DFT results

Calculations on the recoil ejection of SiI from the surface of H-passivated Si(111) (one H per top-layer Si) after substitution of I for H at 7.8 nm⁻² (kick along the outward normal to the group SiI as a whole, which has 3 Si-Si bonds to the surface and whose Si lies 2.45 Å below the highest atom, 1.15 nm² cell at 0 K) with r2SCAN molecular dynamics (remark: not checked against measurements) yield an outward kinetic energy left to the Si once it has escaped (estimated after a recoil of 29.07 eV) of 1.36 eV.

Calculations on ZrO₂, tetragonal, S.G. P42/nmc, cation sites 6.25% Ge and 6.25% Ce (stress-free, one quasi-random Zr28Ge2Ce2O64 cell) with r2SCAN+rVV10 yield a density of 6.175 g/cm³ and an effective polar phonon frequency of 264 cm-1.

Calculations on the second intermediate in the aqueous cleavage of the Ge-O bond of Ge(OGeH3)2(OH)-OGeH3 (a cluster model of GeO2) by F⁻ (3 further explicit waters, etchant at 1 mol/L, associative path; at this point: adduct) with B3LYP-D4/C-PCM yield a Ge-O distance (bond to the leaving group) of 1.789 Å, a Ge-F distance (new bond) of 1.864 Å and an angle between the new bond and the bond to the leaving group of 91 degrees.

With harmonic transition-state theory on optB88-vdW//rev-vdW-DF2, we obtain for the reaction Si2H6* → 2 SiH3* on Mo(321) precovered with 10.8 F per nm² (1.11 nm² cell) (remark: the same calculation in rev-vdW-DF2 missed its lab check on clean surfaces' barriers; an adsorbate has partly split; an adsorbed state may be short-lived; it may split as it lands; the layer rearranges into a higher form than its reference, and a lower one may exist; the barrier may be too low, as DFT didn't follow the whole path) a log10 of the forward rate constant in s⁻¹ (200 °C) of 5.6, a log10 of the forward rate constant in s⁻¹ (300 °C) of 6.9 and a log10 of the forward rate constant in s⁻¹ (400 °C) of 7.8.

Calculations on a palladium dopant on a boron site in cubic BN with HSE06 yield a zero phonon line (hole capture at charge -1) of 3.25 eV, a relaxation energy (hole capture at charge -1) of 0.48 eV, a mean phonon energy (hole capture at charge -1) of 122 meV, a lower bound on the Huang Rhys factor (hole capture at charge -1) of 3.9, a classical barrier to nonradiative capture (hole capture at charge -1) of 4.02 eV and an emission peak if radiative (hole capture at charge -1) of 2.77 eV.

Calculations on an H atom (neighbours In at 1.79 Å (which has 4 O), In at 1.88 Å (5 O); nearest O at 2.51 and 2.52 Å) at interstitial H (charge -1; as H on metal; nearest metals In at 1.8 Å, In at 1.9 Å, In at 3.0 Å, In at 3.1 Å and In at 3.1 Å) in amorphous ternary oxide containing indium and gallium in a mole ratio of 3 to 1 with r2SCAN (remark: such values missed their lab check, which had only other elements; a learned potential made the glass; usually not the lowest form at this charge) yield a quadrupole coupling C_Q of ²H of 0.074 MHz and a field-gradient asymmetry η of 0.15.

With LAK on r2SCAN geometries, we obtain for α-Ga2O3 (R-3c) with Nb on 6.25% of the Ga sites (2.6×10²¹ cm⁻³) (periodic array of neutral dopants, at the undoped r2SCAN lattice, no spin-orbit coupling) (remark: not checked against measurements) a mean energy of the second-lowest minority-spin Nb d level in the conduction band (above the valence band edge) of 6.75 eV, a bottom of the second-lowest minority-spin Nb d level in the conduction band (above the valence band edge) of 6.50 eV, a top of the second-lowest minority-spin Nb d level in the conduction band (above the valence band edge) of 7.06 eV, a filling of the second-lowest minority-spin Nb d level in the conduction band of 0.0 % and a share on Nb of the second-lowest minority-spin Nb d level in the conduction band of 65 %.

With r2SCAN-D4/SMD//B3LYP-D4, we obtain for OH⁻-mediated Ta–O bond scission in the Ta₂O₅ model cluster TaO(OH)₂-OTaO(OH)₂ in water (2 further explicit waters, etchant at 1 mol/L, hydrolysis) (remark: this method missed its lab check; the change with temperature is unreliable; rough, as its top isn't a saddle; the metal has fewer neighbors than in many solids, so may react far more easily than its film; the metal may hold too few waters; ωB97M-V's barriers on metals are below measured ones; forms with a further bridge, which can be much lower, were left out) a log10 of the Eyring rate per bond in s⁻¹ (80 °C, 1 mol/L of etchant) of 6.2.

With PBEsol ΔSCF on r2SCAN+rVV10 geometries, we obtain for a Ti atom (in C6H18N3Ti; bonded to 3 N, and to O of the surface) of the adsorbed product of the step O-H* + Ti(NMe2)4 → O-Ti(NMe2)3* + HNMe2 on AlN(10-10) with one OH adsorbed at each top-layer Al site and one H at each top-layer N site (coverage 1.08 per nm²) (remark: not checked against measurements; the surface is metastable, as it has a lower form; the product may have lower forms; less sure for a transition metal in a compound) a core-level Ti 2p3/2 binding-energy shift (relative to Ti bonded to 4 N in gaseous Ti(NMe2)4) of 0.43 eV.

With ωB97M-V//r2SCAN+rVV10, we obtain for Hf(NMe2)4 adsorbed on amorphous Si3N4 with 4.3 F and 4.3 NH per nm² (coverage 0.86 per nm², intact) (remark: not checked against measurements; one small patch, and a learned potential made the glass; the surface is metastable, as it has a lower form) an adsorption energy (negative if bound) of -1.53 eV.

Calculations on an O atom (bonded to 4 In; 3.58 Å from the defect) at an O vacancy (charge 0; the missing O was bonded to 4 In; nearest metals In at 1.8 Å, In at 1.9 Å, In at 2.2 Å, In at 2.9 Å and In at 3.5 Å) in amorphous In2O3 with LAK on r2SCAN geometries (remark: such values missed their lab check; a learned potential made the glass; it may ionize in a larger cell) yield a quadrupole coupling C_Q of ¹⁷O of 4.81 MHz.

With DD-PBE0 on HSE06 geometries, we obtain for a nickel dopant on a tin site in cassiterite (SnO₂) (charge -1, spin 3/2, about D2h symmetry, nucleus: Sn with 6 O at 2.04 to 2.09 Å, 3.15 Å from the atom with the most spin, mean of 2 alike) (remark: the ground state is unsure) a net spin on the atom (in its Voronoi cell) of -0.001 electrons.